Task: estimate the r²SCAN+rVV10 result for a surface O atom (bonded to 2 Ti, and to Hf of the adsorbate; level with the adsorbate-free surface's top heavy atom; one of 2 alike) beside the adsorbed product of the step HfCl4 → HfCl3* + Cl* on clean anatase-TiO2(101) slab (surface concentration Γ = 0.86 nm⁻²) (remark: the product may have lower forms).
Answer: smallest bonded O–Ti distance 1.90 Å, longest O–Ti bond length 1.97 Å and d(O–Hf_ads) 2.07 Å